Computed values

| Compound | Symmetry | Case | Functional | Remark | Result |
|---|---|---|---|---|---|
| one Mg atom on free-standing monolayer GaS with one S vacancy in the upper face | - | where it lands from below | r2SCAN+rVV10 | - | QTAIM charge of Mg 1.02 e; μ_Mg (Hirshfeld) 0.72 Bohr magnetons; total magnetic moment 2 Bohr magnetons; nearest-neighbour Mg–S distance 2.63 Å |
| α-Ga2O3 | R-3c | Pt on Ga's site, with the pure elements as reservoirs | HSE06 hybrid DFT | a lower state may be missing; a hybrid suits this metal reservoir poorly; not checked against measurements | defect formation energy at mid-gap 3.81 eV; q minimizing the formation energy E_f(q) at EF = Eg/2 above the VBM 1 e; ΔEf(q = +2) with the Fermi energy at the VBM 1.04 eV; ΔEf(q = +1) with the Fermi energy at the VBM 1.49 eV; ΔEf(q = 0) with the Fermi energy at the VBM 5.34 eV; ΔEf(q = -1) with the Fermi energy at the VBM 9.86 eV |
| a-InZnO (In:Zn = 1:1) | - | In atom (bonded to 6 O; 2.88 Å from the defect) at interstitial H (charge +1; as a hydroxyl; nearest metals Zn at 2.3 Å, Zn at 2.5 Å, In at 2.6 Å, Zn at 2.9 Å and In at 2.9 Å) | LAK on r2SCAN geometries | such values missed their lab check, which had only other elements; a learned potential made the glass | ¹¹⁵In NMR quadrupolar coupling parameter C_Q -198 MHz |
| dissociation step *RuO(CH3)F3 → *RuOF3 + *CH3 on the (0001) facet of Ru | - | - | optB88-vdW//rev-vdW-DF2 | this method puts whole depositions too far uphill | ΔEr (each adsorbed species calculated separately) -0.46 eV |
| aqueous cleavage of the Si-O bond of SiF3-OGe(OH)3 (a cluster model of SiGe's oxide) by water (helped by H3PO4) | - | with 3 extra explicit water molecules and 1 M etchant, via an associative route | ωB97M-V/SMD//B3LYP-D4 | this method missed its lab check | effective activation Gibbs energy at 25 °C (maximum rise above the lowest preceding minimum, reactants included) 41.3 kJ mol⁻¹; log10 of the reaction rate per bond in 1/s from the Eyring equation at 25 °C with 1 M etchant 5.6; log10 of the bimolecular Eyring rate constant per bond (L mol⁻¹ s⁻¹, 25 °C, dilute limit) 5.6 |
| bond scission of adsorbed CHCO that gives CHC* and O* on molybdenum (321) | - | - | r2SCAN+rVV10//rev-vdW-DF2 | the same calculation in rev-vdW-DF2 missed its lab check | energy barrier for the surface reaction from the adsorbed initial state 0.34 eV |
| AlN(10-10) with each surface Al terminated by one F and each surface N by one H | - | etch step *AlF + *NH + HF(g) + HF(g) → *AlF-F + *NH-H + HF(g) (HF splitting its H-F bond over AlF and NH, with a second HF as the proton's relay), in-plane cell area of 0.93 nm² | transition-state theory on rev-vdW-DF2//r2SCAN+rVV10 | not checked against measurements; the products lie above the transition state | log10 of the rate constant in s⁻¹ for passage from the adsorbed state through the TS at 25 °C -20.4; log10 of the rate constant in s⁻¹ for passage from the adsorbed state through the TS at 250 °C -7.0; log10 of the rate constant in s⁻¹ for passage from the adsorbed state through the TS at 600 °C 0.1 |
| antipolar orthorhombic (Pbca) Hf0.5Zr0.5O2 with Sc on 6.25% of the cation sites and compensating vacancies on 1.56% of the O sites | - | clamped to the polar phase's (001) plane at +2% biaxial strain, in its own lowest orientation, one quasi-random Hf15Zr15Sc2O63 cell | DFT-LDA | not checked against measurements | short lattice constant of the pseudocubic cell 4.892 Å; middle pseudocubic lattice parameter 5.096 Å; long-axis lattice parameter of the pseudocubic cell 5.291 Å |